Calculated properties

When an O atom (bonded to 1 In, 1 Ga and 1 Zn at 1.88 to 2.01 Å) in low-density a-InGaZnO<sub>4</sub> (ρ = 5.24 g/cm³) (melt-quench model no. 2, without defects) is calculated with LAK on r2SCAN geometries (remark: such values missed their lab check; a learned potential made the glass), the C_Q(¹⁷O) is -4.12 MHz.